Formula; Symmetry; Method; ΔE_f [eV per atom]
orthorhombic Au2BaSnTe4; I222, No. 23; r2SCAN+rVV10; -0.61